Calculated properties

Task: estimate the HSE06 result for Co on Ti's site in anatase TiO2 (space group I41/amd) (charge -1, spin 2, about Cs symmetry, nucleus: Ti with 6 O at 1.87 to 2.00 Å, 3.78 Å from the atom with the most spin) (remark: not checked against measurements).
Answer: ⁴⁷Ti quadrupolar coupling constant -10.4 MHz and EFG asymmetry parameter η 0.50